First-principles data

* Ta3FePd in Cmme: MACE-MPA-0 (machine-learned potential) (remark: without LO-TO splitting) highest zone-center phonon frequency 187 cm-1
* 1T-SiTe2: r²SCAN+D3(BJ) density of states within about 0.2 eV of the Fermi level 0.396 states/eV per atom, mean Fermi velocity 5.184 10⁵ m/s